Calculated properties

Compound; Symmetry; System; Method; Remark; Result
rearranged form of amorphous Al2O3 with F; -; recoil ejection of Al from the surface, kick along the outward normal to the Al atom, which has 3 Al-O and 1 Al-F bonds to the surface and lies 2.74 Å below the highest atom, 1.11 nm² cell at 0 K, one trajectory after a recoil of 20.64 eV; r2SCAN molecular dynamics; a learned potential made the glass; "Al rise (t = 4.5 fs) 0.54 Å; Al rise (t = 9.26 fs) 1.08 Å; Al rise (t = 13.56 fs) 1.52 Å; Al rise (t = 19.34 fs) 2.05 Å; Al rise (t = 26.11 fs) 2.59 Å; Al rise (t = 32.48 fs) 3.03 Å"
bimolecular gas-phase abstraction step F + SiH₃N(CH₃)₂ → SiH₃N(CH₂)(CH₃) + HF; -; -; PBE0-D3(BJ)//ωB97X-D3(BJ); -; H(products) − H(reactants) at 298 K -180.0 kJ/mol
LiIr₃; Imm2; single-crystalline, specularity parameter p = 0, average over crystal orientations; RPBE + a Boltzmann size-effect model; "not checked against measurements; its bulk resistivity comes from a calculation that missed its lab check"; "electrical resistivity at T = 295 K for a square cross-section interconnect line with 5 nm width 36.8 micro-ohm cm; electrical resistivity at T = 295 K for a square cross-section interconnect line with 10 nm width 27.5 micro-ohm cm; electrical resistivity at T = 295 K for a square cross-section interconnect line with 20 nm width 23.0 micro-ohm cm; electrical resistivity at T = 295 K for a square cross-section interconnect line with 50 nm width 20.4 micro-ohm cm"
bilayer of a-HfO₂ on top of a-InGaZnO₄; -; "O atom (bonded to 2 Ga at 1.84 to 1.88 Å and 1 In at 2.07 Å; 4.5 Å from the defect's centre; 4.3 Å into the amorphous InGaZnO4 from the other interface) at an O vacancy (charge +2; 6.5 Å into the amorphous InGaZnO4 from the interface) in a stack"; HSE06 ΔSCF; "atoms' shifts narrowly missed their lab check; one small model of the interface"; oxygen 1s binding energy minus its average over the interior of the amorphous InGaZnO₄ lacking the defect 0.57 eV
layered hexagonal GaN co-doped with 25 cat% Zn and 25 cat% Sn, held flat; -; σ = 0, single SQS configuration, Ga₂₄Zn₁₂Sn₁₂N₄₈; DFT (r2SCAN); not checked against measurements; "a 3.414 Å; c lattice parameter 4.843 Å"
Mo on the Al site at the coincidence interface between Al₃Sc(111) and N-terminated TaN(0001) in the WC structure; -; solute occupying the most compressed Al site, one per 0.87 nm², surface cells matched 1:4, rotated by 0°, TaN strained -1.6% and -1.6%; DFT (r2SCAN); "not checked against measurements; an idealized interface, with no sites tried inside the TaN; the solute has traded sites with a host atom; the solute relaxes over 1 Å off that site"; solute segregation energy, referenced to a substitutional site in bulk Al₃Sc (negative values favour segregation) -0.76 eV
bare zinc-blende ZnS(110); -; S atom (bonded to H and C, and to Zn of the surface) of intact adsorbed EtSH, surface coverage 0.82 nm⁻²; r2SCAN ΔSCF on r2SCAN+rVV10 geometries; not checked against measurements; "S 2p3/2 core-level shift (CLS) referenced to S bonded to H and C in gas-phase C2H5SH -0.02 eV; initial-state part of the S 2p3/2 shift (relative to S bonded to H and C in gaseous EtSH) 1.85 eV; final-state (screening) part of the S 2p3/2 shift (relative to S bonded to H and C in gaseous EtSH) -1.87 eV"
the reaction CH3* → CH2* + H* on Ru/Si-terminated CsCl-type RuSi(110) precovered with 8.2 CH3 per nm²; -; 0.97 nm² cell; rev-vdW-DF2; "not checked against measurements; the surface itself rearranges; the layer rearranges into a higher form than its reference, and a lower one may exist"; reaction energy relative to isolated adsorbed species, without coadsorbate interactions -0.13 eV
monoclinic (P21/c) HfO2 with S on 3.12% of the anion sites; -; stress-free, Hf32O62S2 cell; r2SCAN+rVV10; not checked against measurements; E − E_Pca2_1 -51.0 meV per formula unit
second transition state in the aqueous cleavage of the Ti-N bond of Ti(NH2)3-NHTi(NH2)3 (a cluster model of a nitrogen-rich nitride of Ti) by HF with H3O⁺; -; "3 further explicit waters, etchant at 1 mol/L, its parts already together, a path on which the metal first binds the new group; at this point: Ti-N breaks"; ωB97M-V/SMD//B3LYP-D4; -; "intrinsic atomic orbital partial charge on the central titanium atom 1.43 e; IAO charge on the leaving N -0.95 e"
Si-Si bond rupture of SiF₂-Si under attack by F⁻ (with NH₄⁺) in aqueous solution, on an edge of a ten-atom cage of silicon with H caps, as on a (100) face (cluster model); -; with 3 extra water molecules treated explicitly, 1 mol L⁻¹ preassembled etchant, via an associative pathway; ωB97M-V/C-PCM//B3LYP-D4; this method missed its lab check; ΔGPC relative to isolated reactants (T = 25 °C) -109.3 kJ/mol
aqueous conversion of [Hg(C3H4N2)2(H2O)2]²⁺ (roughly seesaw, singlet, ligand bound by 2 ring N, protonated at ring N ×2) to [Hg(C3H4N2)2]²⁺ (linear, singlet, ligand bound by 2 ring N, protonated at ring N ×2); -; "balanced by liquid water; ligand, in any protonation state: imidazole"; ωB97M-V/SMD//B3LYP-D4 with no outer waters; not checked against measurements; standard free energy change ΔG° at 25 °C -3.1 kJ/mol
amorphous Si₂N₂O surface with 1.7 NH₂/nm², 3.4 OH/nm² and 3.4 NH/nm²; -; "etch step (*NH)(*O)Si(OH)2 + H2O(g) + H2O(g) → (*O)Si(OH)3 + *NH2 + H2O(g) (H2O breaking the Si-N back bond, with a second H2O as the proton's relay; once the site has reacted with 1 H2O), Si site with initial Si-O bond lengths of 1.62, 1.63 and 1.66 Å and Si-N of 1.71 Å, cleavage of the 1.71 Å bond, 1.18 nm² surface cell"; HSE06-D3(BJ)//r2SCAN+rVV10; "not checked against measurements; one patch of a glass that a learned potential made; one site of one small amorphous model; the surface is metastable, as it has a lower form"; coadsorption energy E_coads of both reactant molecules (negative = bound) -1.52 eV
acetylacetone (enol) adsorbed on β-Si3N4(10-10) with 4.5 NH2 and 4.5 NH per nm²; -; coverage 0.76 per nm², reacted: split into C5H7O2 (unbound) and H (on N), 1 O-H bond opened; r2SCAN+rVV10; "not checked against measurements; other products may be lower"; energy change on reactive adsorption of the gas-phase molecule (negative if exothermic) -1.07 eV
Ga7AlAs8; F-43m; Ti on Ga's site, an ordered alloy, on the 24g site with 4 As neighbours at a mean 2.46 Å; hybrid DFT (HSE06); "unreliable, as a larger cell changes the relaxation energy greatly; this method missed its lab check on levels"; "E_rel (e⁻ capture at q = +1) 0.14 eV; average phonon energy for electron capture in charge state +1 28 meV"
4H-SiC(0001), with one OH on each top Si atom; -; ordered monolayer of the aminosilane C11H19NSi (O-H* + R-SiMe2(NMe2) → O-SiMe2R* + HNMe2, R = benzyl); rev-vdW-DF2; "not checked against measurements; on the hexagonally stacked one of this polytype's two terraces; a small difference, which magnifies errors"; "differential reaction energy per molecule from 2.04 to 2.44 molecules/nm² (negative = favorable) 0.6 eV; differential reaction energy per molecule from 2.44 to 3.05 molecules/nm² (negative = favorable) -0.9 eV"
gas-phase dissociative ionization e⁻ + ZrCl2(NEtMe) → ZrCl2⁺ + NEtMe + 2 e⁻; -; -; CCSD(T)//ωB97X-D3(BJ); not checked against measurements; 0 K thermochemical threshold energy 11.52 eV
monoclinic hafnia; -; Sc(Hf)–Hᵢ, charge +1, spin 1/2, about C1 symmetry, nucleus: Hf with 7 O at 2.02 to 2.26 Å, 2.15 Å from the atom with the most spin; PBEsol on HSE06 geometries; the isotropic part lacks core polarization; "¹⁷⁷Hf isotropic hyperfine parameter a_iso -13.2 MHz; ¹⁷⁷Hf anisotropic hyperfine parameter b (A∥ = a + 2b) -0.38 MHz"
gaseous Zn(EtCp); -; name: (ethylcyclopentadienyl)zinc; G0W0@ωB97X-D3(BJ)//ωB97X-D3(BJ); not checked against measurements; "IE of occupied level 13, numbered from the top with degenerate levels merged 16.5 eV; IE of occupied level 14, numbered from the top with degenerate levels merged 17.0 eV; IE of occupied level 15, numbered from the top with degenerate levels merged 17.6 eV; IE of occupied level 16, numbered from the top with degenerate levels merged 17.9 eV; IE of occupied level 17, numbered from the top with degenerate levels merged 20.4 eV; IE of occupied level 18, numbered from the top with degenerate levels merged 22.2 eV"
C₂H₅ adsorbed on Ru(0001) with an F precoverage of 11.8 nm⁻²; -; periodic surface cell of 1.02 square nanometres; RPBE//rev-vdW-DF2; "the same calculation in rev-vdW-DF2 missed its lab check on clean surfaces; the layer rearranges into a higher form than its reference, and a lower one may exist"; "reaction energy of formation from gaseous CH₄ and gaseous H₂ 2.75 eV; change in adsorption energy relative to the clean surface (positive = weaker binding) 1.11 eV"
AlHCl₂(ads) → AlCl₂(ads) + H(ads) on Al-terminated NiAl(100); -; -; rev-vdW-DF2; this method puts whole depositions too far uphill; reaction energy relative to isolated adsorbed species, without coadsorbate interactions 0.02 eV
cubic Y2O3; Ia-3; N on O's site, net spin 1 μB at charge +2 and 0 μB at charge +1; DFT (r2SCAN); "one charge is never the lowest (negative U); the spin is unsure"; "ΔQ (+2/+1) 2.12 amu^½ Å; largest atomic displacement between the +2 and +1 charge states 0.12 Å"
hydrogenated amorphous SiC with 42 atomic percent hydrogen (simulated as Si₄₀C₄₄H₆₀); -; reaction Si-C + CH3OH → Si-OCH3 + H-C of one molecule with one Si-C bond, one 1.91 Å bond selected for a low-lying TS, attacked Si [1 H, 3 C], leaving C [1 H, 3 Si], angles 101°, 103°, 131° to the bond; PBE0-D3(BJ) on r2SCAN+rVV10 geometries; the glass is a bond-switching model; "computed band gap at Γ of the host cell before the molecule is added 4.47 eV; computed Γ–Γ gap of the periodic cell at the reactant-complex geometry 4.43 eV; computed electronic gap of the cell at k = 0 in the transition state (TS) 4.38 eV; computed product-state energy gap of the cell at the Gamma point 4.46 eV"
dissociation of adsorbed SiH₃CH₃ into adsorbed CH₃ and SiH₃ on Si-terminated Mo₃Si(110) with 8.9 preadsorbed Cl atoms per nm²; -; periodic surface cell of 1.35 square nanometres; harmonic transition-state theory on optB88-vdW//rev-vdW-DF2; "the same calculation in rev-vdW-DF2 missed its lab check on clean surfaces' barriers; the layer rearranges into a higher form than its reference, and a lower one may exist"; "log10 kf(200 °C) in s⁻¹ -23.1; log10 kf(300 °C) in s⁻¹ -17.5; log10 kf(400 °C) in s⁻¹ -13.5; log10 of the backward rate constant in site⁻¹ s⁻¹ at 300 °C and unit coverages 0.9; log10 of the reactive sticking coefficient at 300 °C, neglecting site blocking by the layer -30.2"
reaction Ir(EtCp)* + O* → Ir* + cyclo[C(CH2CH3)(O)CHCHCHCH]* on Ir(100); -; -; harmonic transition-state theory on optB88-vdW//rev-vdW-DF2; "the same calculation in rev-vdW-DF2 missed its lab check on barriers; only an estimate, as no saddle converged"; "log10 of the forward rate coefficient in s⁻¹ per surface site at 200 °C, for unit coverages of the reactants -16.0; log10 of the forward rate coefficient in s⁻¹ per surface site at 300 °C, for unit coverages of the reactants -11.0; log10 of the forward rate coefficient in s⁻¹ per surface site at 400 °C, for unit coverages of the reactants -7.6; log10 of the backward rate constant in site⁻¹ s⁻¹ at 300 °C and unit coverages -3.3"
clean (100) surface of germanium with p(2×2) ordering of buckled dimers; -; "O atom (in MoO2; bonded to Mo, and to Ge of the surface) of the adsorbed product of the step MoO2Cl* → MoO2* + Cl* (earlier: MoO2Cl2 dissociates at its bond to Cl), surface coverage 0.78 nm⁻²"; PBEsol ΔSCF on r2SCAN+rVV10 geometries; "its lab check passed, but had no case like this; the product may have lower forms"; binding energy Eb of the oxygen 1s level with respect to the vacuum level of the surface without adsorbates (calibrated to one measured line) 534.89 eV
Si–C cleavage reaction Si(OSiH₃)₂(OH)–CH₃ + F⁻ + NH₄⁺ in water (cluster model of low-k OSG); -; adduct-free direct pathway, 1 M etchant as a preformed complex, 3 added explicit waters; ωB97M-V/SMD//B3LYP-D4; this method missed its lab check; "contribution of the gas-phase electronic energy to Δ‡G at T = 25 °C 73.1 kJ/mol; implicit-solvent correction to the activation free energy at 25 °C 52.0 kJ/mol; ZPE correction to the activation free energy at 25 °C -4.7 kJ/mol; thermal enthalpy contribution to ΔG‡ at 25 °C 1.7 kJ/mol; −TΔS contribution to ΔG‡ at 25 °C 53.5 kJ/mol"
C; Fd-3m; S on C's site next to interstitial H, net spin 1 μB at charge 0 and 0 μB at charge -1; hybrid DFT (HSE06); -; "charge-state transition level (0/−) referenced to the VBM 5.24 eV; charge-state transition level (0/−) under the CBM 0.05 eV"
indium gallium oxide (amorphous, 1 In per 1 Ga); -; "Ga atom (bonded to 4 O; 2.62 Å from the defect) at an O vacancy with one H 2.5 Å away (charge -1; as H on metal; the missing O was bonded to 3 In; the metals nearest to the vacant site are In at 1.6 Å, In at 1.9 Å, In at 2.2 Å, Ga at 3.2 Å and In at 3.5 Å)"; LAK on r2SCAN geometries; "such values missed their lab check; a learned potential made the glass; metals trap two of the electrons, and in HSE06 such forms are almost never as stable as charge +1"; ⁷¹Ga quadrupole coupling constant (C_Q) 19.6 MHz
the reaction HI* → H* + I* on Al/Sc-terminated Al3Sc(111) precovered with 6.0 I per nm²; -; 1.16 nm² cell; r2SCAN+rVV10//rev-vdW-DF2; not checked against measurements; reaction energy relative to isolated adsorbed species, without coadsorbate interactions -1.38 eV
gas-phase protolysis Si(CH3)4 + CH3C(O)OH → Si(CH3)3(OC(CH3)(O)) + CH4; -; -; ωB97X-D3(BJ); -; "entropy of the singlet transition state relative to the separated reactants at 298 K and 1 bar -168.2 J/(mol K); ΔZPE‡ (singlet, relative to separated reactants) -3.5 kJ/mol"
Rh(CH₂CHCH₂)(CO)₂* dissociation into Rh(CH₂CHCH₂)(CO)* and CO* on H-precovered Rh(111) (9.9 H/nm²); -; periodic surface cell of 1.01 square nanometres; harmonic transition-state theory on rev-vdW-DF2; "this method missed its lab check on clean surfaces' barriers; may be too fast, as any rise to the separated fragments isn't counted"; "log10 kf(200 °C) in s⁻¹ 10.7; log10 kf(300 °C) in s⁻¹ 11.0; log10 kf(400 °C) in s⁻¹ 11.3; log10 of the reactive sticking coefficient at 300 °C, neglecting site blocking by the layer 0.0"